Task: estimate the at 0 K, r2SCAN+rVV10 result for monoclinic Ba(BrO$_3$)$_2$ (Cm, monoclinic).
Answer: max. clamped EO coefficient r$_{ij}$ 10.48 pm/V, maximum clamped electro-optic figure of merit n³r 49.4 pm/V and maximum clamped electro-optic figure of merit n³r/ε (ε along the field) 9.81 pm/V